- F-43m BeS(110) on R-3 ZnTiO3(0001): r²SCAN+rVV10 interfacial work of separation 0.405 J/m2, d_min (film–substrate) 2.46 Å, interface dipole potential -0.374 eV